## Hg2Mg4S2Te3Se [Cm]
HSE06 results
computed bandgap: 1.09 eV

## NaAlSnPbO6 [R3]
LDA results
volume: 11.5 Å³/atom

## Ag2AuSb4 [C2/m]
LDA results
bulk elastic modulus: 87 GPa

## Zn7S5SeTe [R3m], [0001] axis strained uniaxially by +1%
HSE06 results
computed bandgap: 1.12 eV

## YSn2 [Cmcm], +1.2% biaxial strain in the (001) plane
PBEsol results
computed bandgap: 0.00 eV

## D019 Mn3Ga
HSE06 results
formation energy from the elements: -0.04 eV per atom

## VAu4 [C2/m], biaxial ε∥ = +1%, (100) plane
MACE-MPA-0 (machine-learned potential) results
energy relative to the unstrained structure: 1.471 meV/atom
average in-plane stress (tensile positive): 1.332 GPa

## Rb2NiCl5 [I4mm]
mTASK results
maximum atom-resolved spin moment: 0.926 μ_B

## BaSr2CaMg4Co4Cd8 [I4/mmm]
HSEsol results
computed bandgap: 0.00 eV

## SnGe6Si [Amm2]
PBEsol results
Debye temperature ΘD from the average sound velocity: 330.9 K

## HfTiSnS6 [R-3], R-3 ordering, 100% unlike pairs
r2SCAN+D3(BJ) results
formation energy from the elements: -1.28 eV per atom

## SiHBr3 [P63], under an applied pressure of 8 GPa
vdW-DF-cx results
computed lowest direct bandgap: 3.487 eV

## Au2SiS2Se [Imm2]
PBEsol results
density of electronic states g(E) within roughly 0.2 eV on either side of the Fermi level: 0.117 states/eV per atom

## Pb2Cd2S3Se [R3m]
HSE06 results
computed lowest direct bandgap: 1.612 eV

## layered perovskite Sr2MoO4 [I4/mmm], [001] axis strained uniaxially by +2%
HSE06 results
density of electronic states g(E) within roughly 0.2 eV on either side of the Fermi level: 0.138 states/eV per atom

## brownmillerite barium indium oxide, [010] axis strained uniaxially by +1%
PBEsol results
effective mass of electrons: 0.25 m0

## Cs2BaO2 [P-1]
PBEsol results
computed lowest direct bandgap: 1.181 eV

## C5H7N11O6 [P-1]
SCAN+rVV10 results
computed lowest direct bandgap: 1.635 eV

## V5TaSiC3 [P3m1]
PET-OMat-S (machine-learned potential) results
lowest optical phonon frequency at Γ (imaginary shown as negative): -106.5 cm-1

## Mn2AgAl3 [P4/mmm]
PET-OMat-S (machine-learned potential) results
Hill shear modulus: 62.71 GPa
E_VRH: 160.0 GPa
single-crystal elastic constant C11: 259.3 GPa
single-crystal elastic constant C12: 62.45 GPa
single-crystal elastic constant C13: 83.47 GPa
single-crystal elastic constant C33: 134.9 GPa

## CaGe2P2 [R-3m], ε_biax = +1.6% in the (0001) plane, all other strains zero
HSE06 results
computed bandgap: 0.00 eV

## Cd3Zn3S2Te4 [P3m1]
PET-OMat-S (machine-learned potential) results
bulk elastic modulus: 42 GPa

## ZnInF6 [R-3]
PBEsol results
volume: 13.6 Å³/atom

## LiFeBr2I2 [C2], biaxial ε∥ = +0.75%, (001) plane
HSE06 results
effective mass of electrons: 7.52 m0